{"compound": "a-Si2N2O", "system": "reaction Si-O + CH3OH → Si-OCH3 + H-O of one molecule with one Si-O bond, at one 1.63 Å bond picked for a low transition state and for a low product, with the attacked Si bonded to 3 O and 1 N, and the leaving O to 2 Si at an angle of 120° to the bond", "method": "PBE0-D3(BJ) on r2SCAN+rVV10 geometries", "remark": "not checked against measurements; a learned potential made the glass", "pre-reactive complex energy relative to the separated reactants (free molecule and empty glass) [eV]": -0.65}